Computed values

* the gas-phase reaction PdCl2(tmeda) → PdCl2 + tmeda, tmeda: tetramethylethylenediamine: a collision-limit estimate on CCSD(T)//PBE0-D3(BJ) (remark: not checked against measurements; spin-orbit coupling is treated only roughly; a large T1 diagnostic) log10 of an upper bound on the high-pressure rate constant in s⁻¹ (200 °C) -19.4, log10 of an upper bound on the high-pressure rate constant in s⁻¹ (300 °C) -12.6, log10 of an upper bound on the high-pressure rate constant in s⁻¹ (400 °C) -7.8
* gas-phase reaction ZrCpF3 → ZrCpF2 + F: a collision-limit estimate on CCSD(T)//PBE0-D3(BJ) (remark: not checked against measurements) log10 of an upper bound on the high-pressure rate constant in s⁻¹ (200 °C) -50.4, log10 of an upper bound on the high-pressure rate constant in s⁻¹ (300 °C) -38.5, log10 of an upper bound on the high-pressure rate constant in s⁻¹ (400 °C) -30.1
* gas-phase reaction ZnCl2(thf) → ZnCl2 + THF, thf: tetrahydrofuran: a collision-limit estimate on ωB97M(2)//PBE0-D3(BJ) (remark: not checked against measurements) log10 of an upper bound on the high-pressure rate constant in s⁻¹ (200 °C) 8.6, log10 of an upper bound on the high-pressure rate constant in s⁻¹ (300 °C) 10.2, log10 of an upper bound on the high-pressure rate constant in s⁻¹ (400 °C) 11.2
* the gas-phase reaction Ir(thd)(chd) → Ir(chd) + thd, chd: 1,3-cyclohexadiene, thd: 2,2,6,6-tetramethyl-3,5-heptanedionato: a collision-limit estimate on r2SCAN-D4//PBE0-D3(BJ) (remark: not checked against measurements) log10 of an upper bound on the high-pressure rate constant in s⁻¹ (200 °C) -33.2, log10 of an upper bound on the high-pressure rate constant in s⁻¹ (300 °C) -23.4, log10 of an upper bound on the high-pressure rate constant in s⁻¹ (400 °C) -16.6
* gas-phase reaction B(NMe2) → B + NMe2: a collision-limit estimate on CCSD(T)//PBE0-D3(BJ) (remark: not checked against measurements) log10 of an upper bound on the high-pressure rate constant in s⁻¹ (200 °C) -37.2, log10 of an upper bound on the high-pressure rate constant in s⁻¹ (300 °C) -27.7, log10 of an upper bound on the high-pressure rate constant in s⁻¹ (400 °C) -21.0
* gas-phase reaction MoCl5(NH2) → MoCl5 + NH2: a collision-limit estimate on CCSD(T)//PBE0-D3(BJ) (remark: not checked against measurements) log10 of an upper bound on the high-pressure rate constant in s⁻¹ (200 °C) 1.2, log10 of an upper bound on the high-pressure rate constant in s⁻¹ (300 °C) 4.1, log10 of an upper bound on the high-pressure rate constant in s⁻¹ (400 °C) 6.2
* gas-phase reaction AsH2(NHMe) → AsH2 + NHMe: a collision-limit estimate on ωB97M-V//PBE0-D3(BJ) (remark: not checked against measurements) log10 of an upper bound on the high-pressure rate constant in s⁻¹ (200 °C) -8.5, log10 of an upper bound on the high-pressure rate constant in s⁻¹ (300 °C) -3.8, log10 of an upper bound on the high-pressure rate constant in s⁻¹ (400 °C) -0.5
* the gas-phase reaction Nb(tBu)F4 → NbF4 + tBu: a collision-limit estimate on ωB97M-V//PBE0-D3(BJ) (remark: not checked against measurements) log10 of an upper bound on the high-pressure rate constant in s⁻¹ (200 °C) -1.8, log10 of an upper bound on the high-pressure rate constant in s⁻¹ (300 °C) 1.8, log10 of an upper bound on the high-pressure rate constant in s⁻¹ (400 °C) 4.4